Calculated properties

r²SCAN predicts that O_N–O_i in β-Si3N4 (P63/m, no. 176) (charge state 0, Cs symmetry) has an average O–Si bond length (2 bonds) for the defect O atom farther from its nearest Si of 1.648 Å, a shortest O–Si bond length at the defect of 1.630 Å and a total spin moment m_spin of 1 μB.
r²SCAN gives O_C–O_C in 4H-SiC (P63mc, no. 186) (4H structure, charge state 0, defect point group C1) a mean bond length d_O–Si over 2 bonds of the defect O that forms the shortest single O–Si contact of 1.689 Å, an average O–Si bond length (2 bonds) for the defect O atom farther from its nearest Si of 1.809 Å and a total spin moment m_spin of 0 μB.